First-principles data

1. interstitial F at the coincidence interface of tetragonal MoSi2(110) with Si-terminated 3C-SiC(111), one solute atom per 0.71 nm², matched at 4:9 surface cells, rotated by 0.1°, SiC strained by -2% and -2.3%: PBEsol (remark: the same calculation in r2SCAN missed its lab check; an idealized interface, with no sites tried inside the SiC; includes a transfer of charge that parted faces wouldn't have) Rice-Wang change in the work of separation per solute atom (negative if embrittling) (solute on the SiC fracture surface) -3.53 eV
2. binding of C₆H₄O₂²⁻ to [Fe(H₂O)₆]³⁺ in water to give [Fe(C₆H₄O₂)(H₂O)₄]⁺ and 2 H₂O, ligand, in any protonation state: catecholate: r2SCAN-D4/SMD//B3LYP-D4 with 12 explicit outer waters (remark: the same calculation in ωB97M-V/SMD missed its lab check; the method's mean absolute error on like measurements is 1.9 log units; a ligand is largely a radical, so the oxidation state is only formal) log10 of the binding constant at 25 °C 24.4
3. amorphous HfO2 with 6.7 OH per nm², WCl5 adsorbed, 1.19 nm² cell, gas at 10 Pa: transition-state theory on rev-vdW-DF2//r2SCAN+rVV10 (remark: not checked against measurements; includes a rearrangement of the surface; one patch of a glass that a learned potential made) log10 of the equilibrium fractional coverage by the intact molecule, ignoring reactions (250 °C) 0.0
4. initially bare AlN(10-10), after adsorbing 19.4 H per nm², reaction 1/2 H2(g) → H(surface), 0.93 nm² cell: r2SCAN+rVV10 (remark: not checked against measurements; a rebuilt layer, which a real surface needn't reach) mean reaction energy (from zero up to this coverage) -0.40 eV, mean reaction energy (from 13.0 per nm² up to this coverage) 0.50 eV
5. H interstitial in amorphous In-Ga-O (In:Ga = 2:1), 180-atom sample no. 2: HISS + transition-state theory with r2SCAN prefactors (remark: a learned potential made the glass; the activation energy is too high, to judge by measurements) log10 of the defect's diffusivity in cm²/s (charge +1, at 100 °C) -17.7, log10 of the defect's diffusivity in cm²/s (charge +1, at 200 °C) -14.2, log10 of the defect's diffusivity in cm²/s (charge +1, at 300 °C) -11.9, log10 of the defect's diffusivity in cm²/s (charge +1, at 400 °C) -10.4
6. hydrogen transfer from COH* to the Sc/Si-terminated ScSi(010) surface (c < a < b axis convention) to give CO* and H*: RPBE//rev-vdW-DF2 (remark: not checked against measurements; the program warned about an electronic state) reaction energy (each species adsorbed separately) -1.55 eV
7. gaseous BH(AsH3), name: (arsine)hydridoboron: ωB97M-V//ωB97X-D3(BJ) (remark: a ground state's spin is unsure; a species has a lower, rearranged form) B 2p share of the orbital emptied by vertical ionization 71 %, H 1s share of the orbital emptied by vertical ionization 15 %, As 4p share of the orbital emptied by vertical ionization 4 %, share of the orbital emptied by vertical ionization that lies outside the free atoms' occupied shells 9 %, root-mean-square radius of the orbital emptied by vertical ionization 1.7 Å
8. the gas-phase ion-pair formation e⁻ + ZnMe(StBu) → ZnMe⁺ + StBu⁻ + e⁻: PBE0-D3(BJ)//ωB97X-D3(BJ) (remark: not checked against measurements) thermochemical threshold energy at 0 K 8.79 eV
9. Mo((CH3)3CN)2(N(CH3)2)2 adsorbed on Mo(111): RPBE//rev-vdW-DF2 (remark: the same calculation in rev-vdW-DF2 missed its lab check; some starts fell apart, so it may be short-lived) adsorption energy (negative if bound) -0.34 eV, formation energy (against Mo(s), CH4(g), NH3(g) and H2(g)) 12.64 eV
10. bare TiN(100) surface, (1-ethyl-1,4-cyclohexadiene)(ethylbenzene)ruthenium adsorbed on a full inhibitor layer of aniline (bound by aniline → C6H6N* + ½ H2; 4.5 per nm²), less one molecule per cell,, 1.78 nm² cell, gas at 10 Pa: transition-state theory on rev-vdW-DF2//r2SCAN+rVV10 (remark: not checked against measurements; its electronic state is in doubt; with estimated vibrations) log10 of the equilibrium fractional coverage by the intact molecule, ignoring reactions (250 °C) -8.8
11. Si(CH₃)₃(OC(CH₃)(CHC(CH₃)(O))) adsorbed on the Co(0001) surface: optB88-vdW//rev-vdW-DF2 (remark: the same calculation in rev-vdW-DF2 missed its lab check) adsorption energy (negative if bound) -1.98 eV, formation energy (against CH4(g), H2O(g), SiH4(g) and H2(g)) 3.55 eV
12. a-InGaZnO₄ (low density, 4.75 g/cc), In atom (neighbours O at 2.06, 2.08, 2.10 and 2.23 Å; nearest metal Zn at 3.00 Å; 2.46 Å from the defect) at an O vacancy holding two H (charge +1; as H2; the missing O was bonded to 2 In, 1 Ga and 1 Zn; nearest metals Zn at 2.2 Å, Ga at 2.3 Å, In at 2.6 Å, In at 2.6 Å and Ga at 3.2 Å): HSE06 on r2SCAN geometries (remark: a learned potential made the glass; this form is never the stable one in HSE06) net s spin on the atom (in its PAW sphere) 0.005 electrons, net p spin on the atom (in its PAW sphere) 0.004 electrons, net d spin on the atom (in its PAW sphere) 0.003 electrons
13. reaction Ta(CH₃)₃Cl₂* + AlI₂* → Ta(CH₃)₃Cl* + AlClI₂* on the Al-terminated Al₃Ta(110) surface: harmonic transition-state theory on RPBE//rev-vdW-DF2 (remark: an adsorbed state has a lower form, perhaps behind a barrier; only an estimate, as no saddle converged) log10 of the forward rate constant in s⁻¹ (200 °C, per site at unit coverages) 7.8, log10 of the forward rate constant in s⁻¹ (300 °C, per site at unit coverages) 8.7, log10 of the forward rate constant in s⁻¹ (400 °C, per site at unit coverages) 9.3
14. otherwise saturated H/Si(001)-(2×1) surface, reaction F* + H* → HF(g) (recombinative desorption) at the two atoms of one dimer (Si-F and Si-H), 2.36 nm² cell: transition-state theory on HSE06-D3(BJ)//r2SCAN+rVV10 with a ωB97M-V cluster correction (remark: r2SCAN+rVV10 missed its lab check on barriers; the products lie above the transition state; the saddle may be that of another motion) log10 of the rate constant of crossing the barrier in s⁻¹ (400 °C) -8.5, log10 of the rate constant of crossing the barrier in s⁻¹ (600 °C) -3.3, log10 of the rate constant of crossing the barrier in s⁻¹ (800 °C) 0.0, log10 of the rate constant of crossing the barrier in s⁻¹ (1000 °C) 2.2
15. alpha-Al₂O₃, native O interstitial (Oᵢ), in its lowest form at each charge: HSE06 (remark: not checked against measurements) transition level above valence band (+1/0) 1.22 eV, pressure coefficient of the transition level's height above the valence band (+1/0) -15 meV/GPa, pressure coefficient of the transition level's depth below the conduction band (+1/0) 66 meV/GPa
16. potassium adatom on free-standing single-layer 1T-SnS₂: r2SCAN+rVV10 (remark: a shallow level, mostly set by the cell's size; depends on the cell's size; such values missed their lab check) transition level above valence band (+1/0) 1.60 eV, transition level below conduction band (+1/0) 0.35 eV, transition level relative to the vacuum level (+1/0) -5.51 eV